First-principles data

| formula | case | method | remark | result |
|---|---|---|---|---|
| amorphous TiSi2O6 network | one CO2 molecule | r²SCAN on r²SCAN+rVV10 geometries | not checked against measurements; a learned potential made the glass; for the intact gas, which may also react with the glass; in some cells counted from a lower form of the glass | median permeation activation energy EP (5 cells, maximum along the most favorable pathway through the glass, measured from the free gas) 1.19 eV; migration barrier from the lowest-energy site to the highest saddle point on the most favorable path through the glass, median across 5 simulation cells 1.46 eV |
| amorphous Nb2O5 network | one H2O molecule | rev-vdW-DF2 on r²SCAN+rVV10 geometries | not checked against measurements; a learned potential made the glass; for the intact gas, which may also react with the glass; in some cells one of the path's saddles is unconfirmed, so the barrier may be too low, or a lower path may be missing, or what the saddle joins is unconfirmed, or the barrier is only a lower bound for its path, or the energy may include a settling of the glass | median permeation activation energy EP (5 cells, maximum along the most favorable pathway through the glass, measured from the free gas) 0.22 eV |
| a-SiOₓ (x = 1.75, Si40O70 model) | one triplet O2 molecule | rev-vdW-DF2 on r²SCAN+rVV10 geometries | not checked against measurements; the glass is a bond-switching model; the search can miss sites where the gas takes an electron or reacts | median permeation activation energy EP (5 cells, maximum along the most favorable pathway through the glass, measured from the free gas) 0.83 eV; migration barrier from the lowest-energy site to the highest saddle point on the most favorable path through the glass, median across 5 simulation cells 1.12 eV |
| amorphous As2Se3 network | one HF molecule, diffusion bottleneck in a single cell, its center 2.54 Å from the closest atom of the guest-free glass, closest contact d(H–Se) = 2.44 Å | rev-vdW-DF2 on r²SCAN+rVV10 geometries | not checked against measurements; a learned potential made the glass | energy barrier for permeation from the gas phase to the highest saddle point on the most favourable path through the glass 0.11 eV; overall diffusion barrier along the optimal minimum-energy path (MEP) through the glass, referenced to the lowest-energy site 0.63 eV |
| amorphous SnO2 network | one H2 molecule | r²SCAN on r²SCAN+rVV10 geometries | not checked against measurements; a learned potential made the glass; for the intact gas, which may also react with the glass; in some cells a lower path may be missing | median permeation activation energy EP (5 cells, maximum along the most favorable pathway through the glass, measured from the free gas) 2.09 eV; migration barrier from the lowest-energy site to the highest saddle point on the most favorable path through the glass, median across 5 simulation cells 1.76 eV |
| amorphous Y2Si2O7 network | one He atom, at one cell's bottleneck, in a ring of 3 Y, 1 Si and 4 O atoms, centred 1.77 Å from the nearest atom of the undisturbed glass, closest contact He to O 2.12 Å | r²SCAN+rVV10 | not checked against measurements; a learned potential made the glass; bonds of the glass change | energy barrier for permeation from the gas phase to the highest saddle point on the most favourable path through the glass 0.96 eV; overall diffusion barrier along the optimal minimum-energy path (MEP) through the glass, referenced to the lowest-energy site 0.92 eV; zero-point contribution to the permeation barrier 0.07 eV |
| borosilicate glass with an atomic ratio B:Si = 4:15 (modeled as Si30B8O72) | one CO2 molecule, at one cell's bottleneck, in a ring of 6 Si, 1 B and 7 O atoms, centred 1.88 Å from the nearest atom of the undisturbed glass, closest contact C to O 2.43 Å | PBE0-D3(BJ) on r²SCAN+rVV10 geometries | not checked against measurements; the glass is a bond-switching model | energy barrier for permeation from the gas phase to the highest saddle point on the most favourable path through the glass 1.18 eV; overall diffusion barrier along the optimal minimum-energy path (MEP) through the glass, referenced to the lowest-energy site 1.57 eV |
| amorphous hydrogenated silicon-rich nitride (SiN:H) with 13 atomic percent hydrogen (simulation cell Si52N56H16) | one H2 molecule, at one cell's bottleneck, in a ring of 6 Si and 4 N atoms, centred 1.81 Å from the nearest atom of the undisturbed glass, closest contact H to N 1.81 Å | rev-vdW-DF2 on r²SCAN+rVV10 geometries | not checked against measurements; the glass is a bond-switching model | energy barrier for permeation from the gas phase to the highest saddle point on the most favourable path through the glass 1.41 eV; overall diffusion barrier along the optimal minimum-energy path (MEP) through the glass, referenced to the lowest-energy site 1.53 eV |
| amorphous Al3O3N network | one triplet O2 molecule, diffusion bottleneck in a single cell, its center 1.4 Å from the closest atom of the guest-free glass, closest contact d(O–Al) = 2.03 Å | rev-vdW-DF2 on r²SCAN+rVV10 geometries | not checked against measurements; a learned potential made the glass; bonds of the glass change; the search can miss sites where the gas takes an electron or reacts; for the intact gas, which may also react with the glass; the gas reacts beyond the saddle; the gas is partly an ion, which semilocal DFT favours; some of the gas's spin passes to the glass | energy barrier for permeation from the gas phase to the highest saddle point on the most favourable path through the glass 4.09 eV |
| amorphous La2Si2O7 network | one He atom | rev-vdW-DF2 on r²SCAN+rVV10 geometries | not checked against measurements; a learned potential made the glass | median permeation activation energy EP (5 cells, maximum along the most favorable pathway through the glass, measured from the free gas) 0.99 eV; migration barrier from the lowest-energy site to the highest saddle point on the most favorable path through the glass, median across 5 simulation cells 0.92 eV |
| amorphous SiO2 of ordinary density, built by bond switching | one Xe atom, at one cell's bottleneck, in a ring of 7 Si and 7 O atoms, centred 2.25 Å from the nearest atom of the undisturbed glass, closest contact Xe to O 2.77 Å | r²SCAN+rVV10 | not checked against measurements; the glass is a bond-switching model | energy barrier for permeation from the gas phase to the highest saddle point on the most favourable path through the glass 2.51 eV; overall diffusion barrier along the optimal minimum-energy path (MEP) through the glass, referenced to the lowest-energy site 2.47 eV; zero-point contribution to the permeation barrier 0.02 eV |
| amorphous Na2Si2O5 network | one N2 molecule, at one cell's bottleneck, in a ring of 4 Na, 3 Si and 7 O atoms, centred 1.28 Å from the nearest atom of the undisturbed glass, closest contact N to Na 2.48 Å | r²SCAN+rVV10 | not checked against measurements; a learned potential made the glass; bonds of the glass change; a lower path may be missing | energy barrier for permeation from the gas phase to the highest saddle point on the most favourable path through the glass 1.42 eV; overall diffusion barrier along the optimal minimum-energy path (MEP) through the glass, referenced to the lowest-energy site 1.46 eV; zero-point contribution to the permeation barrier 0.05 eV |
| amorphous GeS2 network | one CO2 molecule, diffusion bottleneck in a single cell, its center 1.87 Å from the closest atom of the guest-free glass, closest contact d(O–S) = 2.87 Å | r²SCAN on r²SCAN+rVV10 geometries | not checked against measurements; a learned potential made the glass | energy barrier for permeation from the gas phase to the highest saddle point on the most favourable path through the glass 0.73 eV |
| amorphous Sc2O3 network | one He atom, at one cell's bottleneck, in a ring of 3 Sc and 3 O atoms, centred 1.82 Å from the nearest atom of the undisturbed glass, closest contact He to O 2.01 Å | r²SCAN on r²SCAN+rVV10 geometries | not checked against measurements; a learned potential made the glass | energy barrier for permeation from the gas phase to the highest saddle point on the most favourable path through the glass 1.74 eV; overall diffusion barrier along the optimal minimum-energy path (MEP) through the glass, referenced to the lowest-energy site 1.07 eV |
| amorphous LaAlO3 network | one Ne atom, at one cell's bottleneck, in a ring of 2 Al, 2 La and 4 O atoms, centred 1.82 Å from the nearest atom of the undisturbed glass, closest contact Ne to O 2.22 Å | r²SCAN+rVV10 | not checked against measurements; a learned potential made the glass | energy barrier for permeation from the gas phase to the highest saddle point on the most favourable path through the glass 1.64 eV; overall diffusion barrier along the optimal minimum-energy path (MEP) through the glass, referenced to the lowest-energy site 1.52 eV; zero-point contribution to the permeation barrier 0.04 eV |
| amorphous Zr2Al2O7 | one triplet O2 molecule, at one cell's bottleneck, in a ring of 4 Al, 3 Zr and 7 O atoms, centred 1.49 Å from the nearest atom of the undisturbed glass, closest contact O to Al 2.04 Å | PBE0-D3(BJ) on r²SCAN+rVV10 geometries | not checked against measurements; a learned potential made the glass; bonds of the glass change; the search can miss sites where the gas takes an electron or reacts; for the intact gas, which may also react with the glass; the gas is partly an ion, which semilocal DFT favours; a lower path may be missing | energy barrier for permeation from the gas phase to the highest saddle point on the most favourable path through the glass 4.61 eV; overall diffusion barrier along the optimal minimum-energy path (MEP) through the glass, referenced to the lowest-energy site 3.63 eV |
| amorphous Y2O3 network | one He atom | r²SCAN on r²SCAN+rVV10 geometries | not checked against measurements; a learned potential made the glass; in some cells counted from a lower form of the glass | median permeation activation energy EP (5 cells, maximum along the most favorable pathway through the glass, measured from the free gas) 1.46 eV; migration barrier from the lowest-energy site to the highest saddle point on the most favorable path through the glass, median across 5 simulation cells 1.13 eV |
| a-SiOₓ (x = 1.5, Si44O66 model) | one He atom | PBE0-D3(BJ) on r²SCAN+rVV10 geometries | not checked against measurements; the glass is a bond-switching model | median permeation activation energy EP (5 cells, maximum along the most favorable pathway through the glass, measured from the free gas) 0.18 eV; migration barrier from the lowest-energy site to the highest saddle point on the most favorable path through the glass, median across 5 simulation cells 0.23 eV |
| a-SiO2 with OH:Si = 1:6 (Si36O75H6 cell) | one Cl2 molecule | r²SCAN on r²SCAN+rVV10 geometries | not checked against measurements; the glass is a bond-switching model; in some cells a lower path may be missing, or counted from a lower form of the glass | median permeation activation energy EP (5 cells, maximum along the most favorable pathway through the glass, measured from the free gas) 1.68 eV; migration barrier from the lowest-energy site to the highest saddle point on the most favorable path through the glass, median across 5 simulation cells 1.89 eV |
| F-doped silicon oxide (SiOF) with 7 at.% F (amorphous Si36F8O68 model) | one NH3 molecule, at one cell's bottleneck, in a ring of 10 Si and 10 O atoms, centred 2.28 Å from the nearest atom of the undisturbed glass, closest contact H to O 2.07 Å | rev-vdW-DF2 on r²SCAN+rVV10 geometries | not checked against measurements; the glass is a bond-switching model | energy barrier for permeation from the gas phase to the highest saddle point on the most favourable path through the glass 0.20 eV; overall diffusion barrier along the optimal minimum-energy path (MEP) through the glass, referenced to the lowest-energy site 0.83 eV |
| amorphous GeSe2 network | one CO molecule, diffusion bottleneck in a single cell, its center 2.44 Å from the closest atom of the guest-free glass, closest contact d(O–Se) = 2.87 Å | r²SCAN+rVV10 | not checked against measurements; a learned potential made the glass; what the saddle joins is unconfirmed; the top is approximate, as no saddle converged | energy barrier for permeation from the gas phase to the highest saddle point on the most favourable path through the glass 0.35 eV; overall diffusion barrier along the optimal minimum-energy path (MEP) through the glass, referenced to the lowest-energy site 0.60 eV; zero-point contribution to the permeation barrier 0.04 eV |
| amorphous Ta2O5 network | one Ne atom, at one cell's bottleneck, in a ring of 5 Ta and 5 O atoms, centred 1.79 Å from the nearest atom of the undisturbed glass, closest contact Ne to O 2.19 Å | r²SCAN+rVV10 | not checked against measurements; a learned potential made the glass | energy barrier for permeation from the gas phase to the highest saddle point on the most favourable path through the glass 1.95 eV; overall diffusion barrier along the optimal minimum-energy path (MEP) through the glass, referenced to the lowest-energy site 1.94 eV; zero-point contribution to the permeation barrier 0.04 eV |
| amorphous ZrSiO4 | one N2 molecule | r²SCAN+rVV10 | not checked against measurements; a learned potential made the glass; in some cells what the saddle joins is unconfirmed, or the barrier is only a lower bound for its path | median permeation activation energy EP (5 cells, maximum along the most favorable pathway through the glass, measured from the free gas) 2.15 eV; gas permeation activation barrier with zero-point vibrational energy (free gas to the highest point on the easiest path through the amorphous matrix, median for 5 cells) 2.23 eV; migration barrier from the lowest-energy site to the highest saddle point on the most favorable path through the glass, median across 5 simulation cells 2.18 eV; median ZPE-corrected diffusion barrier over 5 cells, from the most stable site to the highest point of the easiest path through the amorphous network 2.19 eV |
| amorphous ZrO2 network | one triplet O2 molecule, at one cell's bottleneck, in a ring of 4 Zr and 4 O atoms, centred 1.69 Å from the nearest atom of the undisturbed glass, closest contact O to O 2.18 Å | PBE0-D3(BJ) on r²SCAN+rVV10 geometries | not checked against measurements; a learned potential made the glass; bonds of the glass change; the search can miss sites where the gas takes an electron or reacts; for the intact gas, which may also react with the glass; the gas is partly an ion, which semilocal DFT favours; some of the gas's spin passes to the glass; a lower path may be missing | energy barrier for permeation from the gas phase to the highest saddle point on the most favourable path through the glass 4.74 eV; overall diffusion barrier along the optimal minimum-energy path (MEP) through the glass, referenced to the lowest-energy site 3.67 eV |